We ran HSE06 on the CeRuSn(010) surface (space group C2/m, no. 12) (9.5 Å thick) (remark: doubtful: it includes the strain energy of another functional's geometry) and found that its γ_surf is 1.20 J/m2.

When InNiO₃ (space group Pnma, no. 62) is calculated with BEEF-vdW, the calculated band-gap energy is 0.00 eV.

We ran HSE06 on the neutral yttrium vacancy (12-fold site) in Y₃Ru₃Zn₈ (space group C2/m, no. 12) (calculated in a cell of 28 atoms) and found that its density of states within about 0.4 eV of the Fermi energy is 0.494 states/eV per atom.

We ran GGA-PBEsol on TaIrNi₄ (space group F-43m, no. 216) and found that its heat of formation is -0.33 eV atom⁻¹.

We ran HSE06 on neutral cesium on the potassium site in Cs₂K₂HgAs₂ (space group R-3m, no. 166) (calculated in a cell of 28 atoms) and found that its calculated largest Eg near the Fermi energy is 1.287 eV and its calculated ε(lowest unoccupied) − ε(highest occupied) is 1.287 eV.

We ran GGA-PBEsol on Ca₂OS (space group Pmmn, no. 59) and found that its Hill-averaged shear modulus GH is 41.91 GPa, its aggregate Young's modulus Y (VRH) is 105.5 GPa, its Hill-averaged Poisson ratio is 0.259, its vL (polycrystal) is 6.735 km/s, its speed of sound (shear waves, polycrystal) is 3.843 km/s and its θD from elastic constants is 478.6 K.

We ran EAM (force field) on TaMo7 (space group R-3m) (remark: without LO-TO splitting) and found that its highest optical phonon frequency at Γ is 244 cm-1.

We ran r²SCAN on Sc₄Cu₂ZnAl (space group R-3m, no. 166) and found that its density of states within about 0.4 eV of the Fermi energy is 0.740 states/eV per atom.

When the SrPtAuSn₂(100) surface (space group P4/nmm, no. 129) (9.4 Å thick) is calculated with HSE06 (remark: doubtful), the density of states within about 0.2 eV of the Fermi energy is 0.440 states/eV per atom.

We ran r2SCAN+D3(BJ)-ATM on the neutral palladium vacancy in RuPdAs (space group F-43m, no. 216) (calculated in a cell of 48 atoms) and found that its density of states within about 0.4 eV of the Fermi energy is 0.531 states/eV per atom.

We ran vdW-DF3-opt2 on a substitutional cadmium impurity at the zinc site in stannite Ag₂ZnSnTe₄ (substitution level 1/4) and found that its calculated ε(lowest unoccupied) − ε(highest occupied) is 0.000 eV.

We ran LDA on Sc₃Pd₂ (space group P4/mbm, no. 127) and found that its density of states within about 0.2 eV of the Fermi energy is 1.085 states/eV per atom.

When SbVS4 (space group P2/m) is calculated with LDA (remark: doubtful: it includes the strain energy of another functional's geometry), the heat of formation is -0.61 eV atom⁻¹.

We ran r²SCAN on a substitutional germanium impurity at the silicon site in TiNb₂Si₂ (space group P4/mbm, no. 127) (substitution level 1/12) and found that its substitutional energy is 0.54 eV.

When the Rb₂CdZn₂S₄(010) surface (space group C2/m, no. 12) (5.8 Å thick) is calculated with r2SCAN+D4, the ionization potential (IP) is 3.80 eV.

When PtPd8Sn2 (space group Immm) is calculated with r²SCAN, the lattice parameter a is 4.127 Å, the unit-cell edge length b is 7.317 Å, the c is 11.93 Å, the mass per unit volume is 11.84 g cm⁻³, the average nearest-neighbor distance is 2.706 Å and the shortest interatomic distance d_min is 2.690 Å.